Q: What does TPSSh give for Mg2 Pb1 Te4 Zn1 (space group Pm)?
A: The energy at which optical absorption first reaches 10 per micrometre is 2.478 eV, the reflectivity R(λ = 589 nm) is 28.13 %, the 589 nm refractive index is 3.258, the imaginary part of the refractive index at 589 nm is 0.024, the 193 nm refractive index is 1.699 and the imaginary part of the refractive index at 193 nm is 2.160.

Task: estimate the HSE result for F6 Li1 Rb2 Rh1 (space group Fm-3m).
Answer: volume per atom 14.2 A^3/atom

Q: What does r²SCAN give for Al3 As7 Ga1 In3 (space group R3m)?
A: The volume per atom is 25.2 A^3/atom.

Q: What does HSE give for ordered Sr$_{0.5}$Ca$_{0.5}$AuAl (space group P-3m1)?
A: The DOS within ~0.2 eV of E$_{F}$ is 0.449 states/eV per atom.

Q: What does CHGNet 0.3.0 (machine-learned potential) give for B2 C2 La3 N2 (space group C2/m) (+0.5% biaxial strain parallel to (100))?
A: The volume per atom is 16.2 A^3/atom.

Q: What does GAM give for Hf1 Mo1 Pd1 Ti1 (space group P4mm) (remark: without LO-TO splitting)?
A: The highest-frequency Γ mode without LO–TO splitting is 279 cm^-1.

Q: What does r²SCAN give for TlSe-type InGaTe2 (space group I4/mcm) (+3% uniaxial strain along [100])?
A: The strain energy per atom is 2.120 meV atom⁻¹ and the longitudinal stress in uniaxial tension (+) or compression (−) is 0.761 GPa.

Task: estimate the r²SCAN result for Ga1 Ir1 Mg1 Ti1 (space group F-43m).
Answer: computed band gap E$_{g}$ 1.24 eV

Task: estimate the GLLB-SC result for S1 Se1 Si1 (space group P2$_{1}$/c) (+2% strain along the [001] axis, no transverse cell relaxation) (remark: doubtful).
Answer: reciprocal of the direction-averaged inverse hole effective mass 2.238 m_e

Task: estimate the r²SCAN result for ordered BaCuP$_{0.5}$As$_{0.5}$ (space group P-6m2) (-3% biaxial strain parallel to (10-10)).
Answer: DOS within ~0.2 eV of E$_{F}$ 0.074 states/eV per atom and ⟨σ$_{∥}$⟩ (tension positive) -4.176 GPa

Task: estimate the GGA-PBEsol result for Ba2FeNbO6 (space group Fm-3m).
Answer: maximum site-projected spin moment 3.901 μ_B and E − E(P4/mmm) -4.45 meV atom⁻¹

Task: estimate the r²SCAN result for S2 Sc2 Te1 (space group I4/mmm).
Answer: reciprocal of the direction-averaged inverse hole effective mass 0.421 m_e

Task: estimate the r²SCAN result for HgAlSbSe (space group R3m).
Answer: frequency of the lowest Γ-point optical mode (negative values denote imaginary frequencies) 28.13 cm^-1

Q: What does GFN1-xTB (tight binding) give for zinc-blende Si$_{0.5}$Ge$_{0.5}$ (uniaxial strain ε = -1.2% along [001])?
A: The volume per atom is 23.1 A^3/atom.

Q: What does r²SCAN give for Pb1 Te5 Zn4 (space group R-3m) (under 1 GPa)?
A: The volume per atom is 25.0 A^3/atom.

Task: estimate the r²SCAN+rVV10 result for Co5 Pd3 (space group R3m) (NSP calculation).
Answer: DOS within ~0.2 eV of E$_{F}$ 2.305 states/eV per atom

Task: estimate the PET-MAD-S 1.6 (machine-learned potential) result for Al2 B2 Ga1 Sb5 (space group R3m).
Answer: Hill shear modulus 38.69 GPa, VRH-averaged elastic modulus E 96.43 GPa, elastic modulus C$_{11}$ 114.0 GPa, elastic modulus C$_{12}$ 34.09 GPa, elastic modulus C$_{13}$ 32.42 GPa and elastic modulus C$_{33}$ 147.0 GPa

Task: estimate the EAM (force field) result for Ag1 Ti2 (space group I4/mmm) (uniaxial strain ε = -0.75% along [001]).
Answer: strain energy per atom 0.154 meV atom⁻¹ and longitudinal stress in uniaxial tension (+) or compression (−) -0.359 GPa

Q: What does r²SCAN give for Ni2 Pt3 (space group P-1) (spins antiparallel between neighbouring (100) planes)?
A: The magnetization M is 0.00 μB/atom.

Q: What does optB88-vdW give for Cl6 Mg1 Si1 (space group R-3)?
A: The computed smallest direct gap is 3.138 eV.

Q: What does SevenNet-0 (machine-learned potential) give for Br6 Ga1 Sb1 (space group R-3)?
A: The elastic modulus C$_{44}$ is 14.91 GPa, the polycrystalline Poisson's ratio ν (Hill average) is 0.163, the polycrystalline longitudinal elastic wave velocity v$_{l}$ is 2.524 km s⁻¹, the aggregate shear-wave velocity V$_{S}$ is 1.602 km s⁻¹ and the θ$_{D}$ from elastic constants is 165.0 K.

Q: What does HSE give for F6 Ge1 Mg1 (space group P-31c)?
A: The computed band gap E$_{g}$ is 8.51 eV.

Task: estimate the HSE result for Bi1 O7 Sc3 (space group Cmcm).
Answer: computed smallest direct gap 3.167 eV

Q: What does DFT-LDA give for Sr2CoSbO6 (space group I4/m) (remark: not the ground state)?
A: The magnetization M is 0.03 μB/atom.

Task: estimate the r²SCAN result for CaPd3Si2 (space group P6/mmm).
Answer: theoretical density 6.736 g/cm^3, mean distance to the closest neighbouring atom 2.606 Å, lattice parameter a 5.614 Å, c 3.753 Å and ⟨d⟩ from the Pd site to its 8 NNs 2.643 Å

Q: What does MACE-MPA-0 (machine-learned potential) give for K4 Ni1 Pd1 S4 (space group C2/m)?
A: The ΔH$_{f}$ is -0.90 eV atom⁻¹.

Q: What does GGA-PBEsol give for TlBiS2 (space group R3m)?
A: The theoretical density is 7.504 g/cm^3, the mean distance to the closest neighbouring atom is 2.877 Å, the lattice parameter a is 4.036 Å, the c is 22.47 Å and the ⟨d⟩ from the Tl site to its 6 NNs is 3.171 Å.

Task: estimate the SevenNet-0 (machine-learned potential) result for ordered In$_{0.2}$Al$_{0.8}$P$_{0.4}$As$_{0.6}$ (space group I-4m2).
Answer: frequency of the lowest Γ-point optical mode (negative values denote imaginary frequencies) 57.66 cm^-1

Q: What does EV93 give for Cu4Ge2TeSSe4 (space group Cm)?
A: The computed smallest direct gap is 0.222 eV.

Task: estimate the GGA-PBEsol result for Cu4 Ge3 Sr1 (space group P4/mmm) (lattice fixed to that of SrAg$_{4}$Ge$_{3}$).
Answer: computed band gap E$_{g}$ 0.00 eV

Task: estimate the r²SCAN result for Br3 Pb1 Rb1 (space group R-3c).
Answer: computed band gap E$_{g}$ 2.50 eV

Task: estimate the SevenNet-l3i5 (machine-learned potential) result for Na2CdBr4 (space group Cmmm) (-2.25% uniaxial strain along [001], other dimensions held).
Answer: strain energy per atom 1.631 meV atom⁻¹ and longitudinal stress in uniaxial tension (+) or compression (−) -0.768 GPa